According to ωB97M-V/C-PCM//B3LYP-D4, the aqueous cleavage of the Si-O bond of Si-OH at a bridgehead of the cage Si(OSiH2O)3SiH (a cluster model of SiO2) by acid hydrolysis with H3O⁺ (microsolvated by 3 extra waters, 1 mol/L etchant, associative route) (remark: this method missed its lab check; probably too high, as the hydronium must stay beside the bond) has a Gibbs energy of the reactant complex relative to the separated reactants (25 °C) of 39.4 kJ/mol, a Gibbs energy of the intermediate relative to the separated reactants (adduct, 25 °C) of 87.4 kJ/mol and a Gibbs energy of the product complex relative to the separated reactants (25 °C) of 48.8 kJ/mol.